{"formula": "antimonselite (Sb2Se3)", "case": "zirconium atom occupying an antimony lattice site, on the 4c site with 5 Se neighbours at a mean 2.84 Å", "xc": "DD-RSH-CAM", "d_NN(Zr–Se) at q = +1 [angstrom]": 2.72, "zirconium displacement from the lattice site in the +1 charge state [angstrom]": 0.46, "d_NN(Zr–Se) at q = -1 [angstrom]": 2.73, "zirconium displacement from the lattice site in the -1 charge state [angstrom]": 0.45}